Computed values

aqueous-phase oxidation of GeH2(OH)-TeGeH3 (a model cluster for GeTe) with H2O2 at the Ge-Te bond, 3 further explicit waters, etchant at 1 mol/L, multistep oxidation by ωB97M-V/SMD//B3LYP-D4 (remark: this method missed its lab check) => electronic energy of the fourth transition state relative to the separated reactants (2 H transfers) -164.9 kJ/mol, electronic energy of the fourth intermediate relative to the separated reactants (with the bond whole after the oxidant has split) -194.3 kJ/mol, electronic energy of the fifth transition state relative to the separated reactants (Ge-O forms, Ge-Te breaks and Te-O breaks) -175.0 kJ/mol, product complex (PC) electronic energy relative to infinitely separated reactants -276.5 kJ mol⁻¹
the aqueous cleavage of the Si-N bond of SiH2(NH2)-NHSiH3 (a cluster model of hydrogen-rich nitride or polysilazane) by HF2⁻, 3 further explicit waters, etchant at 1 mol/L, associative path by ωB97M-V/SMD//B3LYP-D4 (remark: this method missed its lab check; no saddle was found, so a constrained structure stands in for it) => E_elec rel. to isolated reactants (TS4, Si-N breaking) -60.7 kJ mol⁻¹
H3PO4-promoted aqueous-phase hydrolysis of the Si-O linkage in the SiF3-OSi(OH)3 cluster representing SiO2, 3 further explicit waters, etchant at 1 mol/L, associative path by ωB97M-V/SMD//B3LYP-D4 (remark: this method missed its lab check) => E_elec rel. to isolated reactants (TS4, Si-O breaking) -34.9 kJ mol⁻¹, product complex (PC) electronic energy relative to infinitely separated reactants -39.5 kJ mol⁻¹
cleavage of the Si–Si bond in the Si cluster model SiH2F-SiH3 by aqueous HF2⁻, 3 further explicit waters, etchant at 1 mol/L, associative path by ωB97M-V/SMD//B3LYP-D4 (remark: this method missed its lab check) => electronic energy of the fourth transition state relative to the separated reactants (2 H transfers) -13.4 kJ/mol, product complex (PC) electronic energy relative to infinitely separated reactants -177.6 kJ mol⁻¹
Ge–O scission by HF(aq) + H3O⁺(aq) in the GeF3-OSiH3 cluster representing the oxide of SiGe, 3 further explicit waters, etchant at 1 mol/L, its parts already together, associative path by ωB97M-V/SMD//B3LYP-D4 (remark: this method missed its lab check; the vibrations don't confirm a saddle) => E_elec rel. to isolated reactants (TS4, Ge-O breaking) -70.0 kJ mol⁻¹
silicon nitride wet-etch step in which aqueous H3O⁺ breaks the Si-N bond of the model cluster Si(NHSiH3)2(NH2)-NHSiH3 by acid hydrolysis, 3 further explicit waters, etchant at 1 mol/L, associative path by ωB97M-V/SMD//B3LYP-D4 (remark: this method missed its lab check) => E_elec rel. to isolated reactants (TS4, Si-N breaking) -95.4 kJ mol⁻¹, product complex (PC) electronic energy relative to infinitely separated reactants -144.9 kJ mol⁻¹
aqueous-phase oxidation of Ge(OH)2F-SiH3 (a model cluster for SiGe) with H2O2 at the Ge-Si bond, 3 further explicit waters, etchant at 1 mol/L, multistep oxidation by ωB97M-V/SMD//B3LYP-D4 (remark: this method missed its lab check) => electronic energy of the fourth transition state relative to the separated reactants (Ge-O forms, O-O breaks and 3 H transfers) 1.0 kJ/mol, product complex (PC) electronic energy relative to infinitely separated reactants -479.5 kJ mol⁻¹
aqueous-phase F⁻-induced Si–O cleavage of the borosilicate glass model SiF3–OB(OH)2, 3 further explicit waters, etchant at 1 mol/L, associative path by ωB97M-V/SMD//B3LYP-D4 (remark: this method missed its lab check) => E_elec rel. to isolated reactants (TS4, Si-O breaking) -99.1 kJ mol⁻¹, product complex (PC) electronic energy relative to infinitely separated reactants -117.2 kJ mol⁻¹